HgZn3STe3 [Amm2] was studied in r²SCAN, where its energy of formation equals -0.51 eV/atom.